Calculated properties

Ir substituting for one Ti atom 1.3 Å beneath the Si-terminated (021) surface of C49-TiSi2, a<c<b cell choice
functional: rev-vdW-DF2
remark: this method missed its lab check on pure metals; the real surface would probably be partly covered by its own adatoms
Ir_Ti defect formation energy with chemical potentials from solid Ir and solid Ti: 1.30 eV
segregation energy relative to the equivalent site 4.5 Å below the surface (negative if this site is favored): -0.92 eV

a shorted capacitor of polar (Pca21) Hf0.5Zr0.5O2 (001) between O-ended RuO2(100) electrodes, 8 cation planes thick, ordered alloy, rutile RuO2 strained to fit the film, abrupt single-domain model, polarization counted from cubic fluorite, with 1/2 O removed and 1/2 N added for each outermost cation at its top interface, polarized toward the top interface, planes counted from the interface that the polarization points away from
functional: r²SCAN+rVV10
remark: not checked against measurements; an electrode reconstructed; the film became distorted at an interface
mean cation Bader charge q_Bader in cation plane 7: 2.66 e
mean cation Bader charge q_Bader in cation plane 8: 2.59 e

gas-phase protolysis Sc(Me-amd)Cp2 + HI → Sc(Me-amd)CpI + CpH, Me-amd: N,N'-dimethylacetamidinate
functional: transition-state theory with Eckart tunneling on r²SCAN-D4//ωB97X-D3(BJ)
remark: the same calculation in ωB97M-V missed its lab check on rates
common logarithm of the high-pressure limiting rate coefficient in cm³ molecule⁻¹ s⁻¹ at 100 °C: -16.9
common logarithm of the high-pressure limiting rate coefficient in cm³ molecule⁻¹ s⁻¹ at 200 °C: -16.4
common logarithm of the high-pressure limiting rate coefficient in cm³ molecule⁻¹ s⁻¹ at 300 °C: -16.1
common logarithm of the high-pressure limiting rate coefficient in cm³ molecule⁻¹ s⁻¹ at 400 °C: -15.8

clean (10-10) surface of GaN, surface Ga atom (bonded to 3 N, and to Pt of the adsorbate; level with the adsorbate-free surface's top heavy atom) beside reacted Pt(MeCp)Me3 (split into C8H13Pt (on Ga and N) and CH3 (on Ga)), surface concentration Γ = 1.01 nm⁻²
functional: r²SCAN ΔSCF on r²SCAN+rVV10 geometries
remark: its lab check passed, but had no case like this; its calibration, in a metal, may not carry over; other products may be lower
binding energy E_b of the gallium 2p3/2 level with respect to the vacuum level of the surface without adsorbates (calibrated to one measured line): 1121.53 eV